Simulation summary

ordered In0.5Al1.5O3 (R3) by DD-RSH-CAM with spin-orbit coupling => offset of the lowest direct gap above the band gap calculated with DD-RSH-CAM 0.08 eV
F2O4Zn5 (Pnnm) by DD-RSH-CAM with spin-orbit coupling => offset of the lowest direct gap above the band gap calculated with DD-RSH-CAM 0.00 eV
O9Rb2Si4 (P6_3/m) by DD-RSH-CAM with spin-orbit coupling => offset of the lowest direct gap above the band gap calculated with DD-RSH-CAM 0.37 eV
smithsonite (ZnCO3) (R-3c) by DD-RSH-CAM with spin-orbit coupling => offset of the lowest direct gap above the band gap calculated with DD-RSH-CAM 0.85 eV
Li3Ca2PN4 (C2/m) by DD-RSH-CAM => offset of the lowest direct gap above the band gap calculated with DD-RSH-CAM 0.07 eV
HgO7Zn6 (P2_1) by DD-RSH-CAM with spin-orbit coupling => offset of the lowest direct gap above the band gap calculated with DD-RSH-CAM 0.00 eV
AgCsHfSe3 (P2_1/m) by DD-RSH-CAM with spin-orbit coupling => offset of the lowest direct gap above the band gap calculated with DD-RSH-CAM 0.06 eV
As3CsTh2 (P-3m1) by DD-RSH-CAM with spin-orbit coupling => offset of the lowest direct gap above the band gap calculated with DD-RSH-CAM 0.17 eV